First-principles data

Formula; Space group; Case; Theory; Remark; Result
non-crystalline In-Zn oxide of metal composition In:Zn = 1:5; -; "O atom (bonded to 1 In and 3 Zn; 2.90 Å from the defect) at interstitial H (charge -1; as H on metal; nearest metals Zn at 1.6 Å, Zn at 1.7 Å, Zn at 2.4 Å, Zn at 2.5 Å and In at 3.1 Å)"; LAK on r²SCAN geometries; "such values missed their lab check; a learned potential made the glass; usually not the lowest form at this charge"; C_Q(¹⁷O) -2.03 MHz
the aqueous cleavage of the Si-Br bond of Si(SiH3)3-Br (a cluster model of silicon after a halogen's etch) by water; -; 4 further explicit waters, in pure water, associative path; ωB97M-V/SMD//B3LYP-D4; "this method missed its lab check; in ωB97M-V/SMD it lies below a neighboring minimum, so is no barrier from that side"; ΔG(TS2, Si–Br cleavage + H transfer) vs. separated reactants at 25 °C 9.4 kJ/mol
clean (110) facet of RuAl; -; ordered monolayer of the carboxylic acid C19H38O2 (R-COOH → RCOO* + ½ H2, R = octadecyl), molecules packed at 5.32 per nm², 2 to a cell; optB88-vdW on rev-vdW-DF2 geometries; "not checked against measurements; r2SCAN+rVV10's magnetism here may be an artefact"; average reaction energy per adsorbate (uncoated surface and gas as reference, negative = favourable) -3.60 eV
a-InGaZnO (In:Ga:Zn = 1:3:6); -; "O atom (bonded to 1 In and 3 Zn; 3.47 Å from the defect) at an O vacancy holding one H (charge +1; as H on metal; the missing O was bonded to 1 Ga and 3 Zn; nearest metals Zn at 1.7 Å, Zn at 2.1 Å, Ga at 2.7 Å, Zn at 2.7 Å and Ga at 3.5 Å)"; r2SCAN meta-GGA; "such values missed their lab check; a learned potential made the glass"; "C_Q(¹⁷O) -0.86 MHz; quadrupole asymmetry parameter η 0.67"
(111) surface of iridium with 25% of its fcc hollows occupied by oxygen in a 2×2 superstructure; -; "surface Ir atom (bonded to 9 Ir, and to O of the adsorbate; 1.2 Å below the adsorbate-free surface's top heavy atom) beside intact adsorbed SiMe3(OH), 0.98 nm⁻² coverage"; r²SCAN ΔSCF on r²SCAN+rVV10 geometries; its lab check passed, but had no case like this; "binding energy of the Ir 4f7/2 photoemission line (zero at the Fermi level, calibrated using one measured line) 60.46 eV; Ir 4f7/2 CLS relative to the substrate component -0.35 eV; initial-state Ir 4f7/2 chemical shift referenced to the substrate signal -0.36 eV; final-state relaxation term in BE(Ir 4f7/2) − BE(substrate Ir 4f7/2) 0.01 eV"
rhombohedral BaTiO3; -; Rh_{Ti}; DD-RSH-CAM; a charge may not be stable; 300 K emission peak width (FWHM) for capture of a CBM electron by the 0 charge state 0.71 eV
a shorted capacitor of polar (Pca21) Hf0.5Zr0.5O2 (001) between Mo(110) electrodes; -; 8 cation planes thick, ordered alloy, bcc Mo strained to fit the film, abrupt single-domain model, polarization counted from cubic fluorite, with Al in place of the metal of the electrode's first plane at its top interface, polarized away from the top interface; RPBE on r²SCAN+rVV10 geometries; "not checked against measurements; an electrode reconstructed"; top-interface electron barrier change from the unmodified interface -0.28 eV
a-InGaZnO (In:Ga:Zn = 2:1:2); -; "Zn atom (bonded to 4 O; 3.96 Å from the defect) at an O vacancy with one H 3.5 Å away (charge -1; as H on metal; the missing O was bonded to 2 In and 1 Zn; the metals nearest to the vacant site are In at 1.6 Å, Zn at 1.7 Å, Zn at 1.8 Å, In at 3.6 Å and Zn at 4.0 Å)"; r2SCAN meta-GGA; "such values missed their lab check; a learned potential made the glass; metals trap two of the electrons, and in HSE06 such forms are almost never as stable as charge +1"; "⁶⁷Zn quadrupolar coupling constant C_Q 19.0 MHz; quadrupole asymmetry parameter η 0.54"
HfN; Fm-3m, cubic; suspended (111)-oriented film, 1.69 nm in thickness,, 13 atomic layers, symmetric Hf termination; PBEsol on rescaled r²SCAN geometries; functionals differ widely on its moments; max. site magnetic moment 0.00 μB
SiHN(CH3)2(ads) → SiN(CH3)2(ads) + H(ads) on tetragonal MoSi2(110) (Mo/Si termination); -; -; optB88-vdW//rev-vdW-DF2; the same calculation in rev-vdW-DF2 missed its lab check; energy barrier for the surface reaction from the adsorbed initial state 0.15 eV
reaction of WO(OH)F3 with H2O to form WO(OH)2F2 and HF in the gas phase; -; -; ωB97X-D3(BJ); -; "activation entropy at 298 K and 1 bar relative to the separated reactants on the singlet surface -172.7 J/(mol K); change in zero-point energy on going from the free reactants to the singlet transition state 3.8 kJ/mol"
fluorinated monoclinic HfO2(001), with 7.6 bridging F per nm², then modified (added HF: 0.9 per nm²); -; recoil ejection of F from the surface, PKA: outermost F with 1 F–Hf bond to the surface, E_PKA = 8.155 eV, direction: outward normal, cell: 1.06 nm², temperature: 0 K, one trajectory; r²SCAN molecular dynamics; the fragment may still share charge with the slab where its flight was stopped; magnetic moment from the spin density inside the F's atomic spheres at a simulation time of 58.06 fs 0.33 μB